{"formula": "(100) AsSc4Te3 surface", "sg": "I4/mmm", "case": "5.7 Å thin film", "xc": "r2SCAN", "work function φ [eV]": 3.51}
{"formula": "Ir2PtNiAl4", "sg": "P4mm", "xc": "MACE-MPA-0 (machine-learned potential)", "second-order elastic constant C44 [GPa]": 104.1, "νH": 0.355, "polycrystalline longitudinal sound velocity [km s⁻¹]": 5.214, "speed of sound (shear waves, polycrystal) [km s⁻¹]": 2.473, "Debye temperature from elastic constants [K]": 348.2}
{"formula": "BiCs4O5Sb", "sg": "Cm", "xc": "PBEsol", "remark": "doubtful: two programs disagree under PBEsol", "electron effective mass m* [mₑ]": 1.26}
{"formula": "CHfN4Zr4", "sg": "Imm2", "xc": "PET-OMAD-S (machine-learned potential)", "frequency of the lowest Γ-point optical mode (negative values denote imaginary frequencies) [cm-1]": 112.0}
{"formula": "C2InSc4Sn", "sg": "P-6m2", "case": "substitutional lanthanum on the scandium site (La_Sc) (site 1 of 2), 1 in every 16 substituted", "xc": "PBEsol", "substitution energy E_sub [eV]": 1.88}
{"formula": "(110) CuPt5 surface", "sg": "C2/m", "case": "5.3 Å thin film", "xc": "WC", "electronic DOS in a window of about ±0.2 eV centered on the Fermi energy [states/eV per atom]": 1.563}
{"formula": "(11-20) FeO6RuSr surface", "sg": "P312", "case": "7.6 Å thin film", "xc": "PBEsol", "remark": "doubtful", "calculated bandgap [eV]": 0.16}
{"formula": "(110) NiSi surface", "sg": "Pmmn", "case": "8.8 Å thin film", "xc": "PBEsol", "work function φ [eV]": 4.84, "lab value": "NiSi (Pnma): work function = 4.82 eV"}
{"formula": "TiMoSi", "sg": "Pnma", "case": "(001) surface, 8.0 Å film", "xc": "r2SCAN+D3(BJ)-ATM", "electronic DOS in a window of about ±0.2 eV centered on the Fermi energy [states/eV per atom]": 0.575}
{"formula": "ScAg3AsPO8", "sg": "Cm", "xc": "rMS-RPBEl", "electron effective mass m* [mₑ]": 0.52}
{"formula": "AgAl5", "sg": "P-3m1", "case": "substitutional silicon on the aluminum site (Si_Al) (site 1 of 3), 1 in every 20 substituted", "xc": "r2SCAN+rVV10", "electronic DOS in a window of about ±0.4 eV centered on the Fermi energy [states/eV per atom]": 0.358}
{"formula": "(100) Mo2V5 surface", "sg": "C2/m", "case": "4.5 Å thin film", "xc": "r2SCAN", "surface energy σ [J m⁻²]": 3.08}